cubic In2O3, Mn_In center, charge +1, spin 3/2, on the In site with 6 O at a mean 2.18 Å, about S6 symmetry, nucleus: Mn with 6 O at 1.96 Å, part of the defect and with the most spin by PBEsol on HSE06 geometries (remark: not checked against measurements) => ⁵⁵Mn NQCC (eQV_zz/h) 9.21 MHz
amorphous In-Ga oxide (In:Ga = 2:1), Ga atom (neighbours O at 1.86, 1.89, 1.93, 1.94 and 2.30 Å; nearest metal Ga at 3.05 Å), defect-free, quenched sample 1 by LAK ΔSCF on r²SCAN geometries (remark: not checked against measurements; a learned potential made the glass) => XPS chemical shift ΔE_b of the Ga 2p level relative to its mean in the defect-free film -0.13 eV
SiCl(CH3)3* → SiCl(CH3)2* + CH3* on Mo(110) by harmonic transition-state theory on RPBE//rev-vdW-DF2 (remark: the path may rise further; only an estimate, as no saddle converged; a reactant or product has no intact minimum; further bonds break past the saddle) => common logarithm of the reaction probability per molecule striking the surface from the gas at 300 °C -13.1
gas-phase reaction Rh(MeCp)(C2H4)2 + H2 → RhH(C2H4)2 + MeCpH by ωB97M-V//PBE0-D3(BJ) (remark: not checked against measurements) => ΔH(298 K) of reaction 168.5 kJ/mol, reaction Gibbs free energy at 298 K and 1 bar 145 kJ/mol, reaction Gibbs free energy at 500 K and 1 bar 129 kJ/mol, reaction Gibbs free energy at 700 K and 1 bar 115 kJ/mol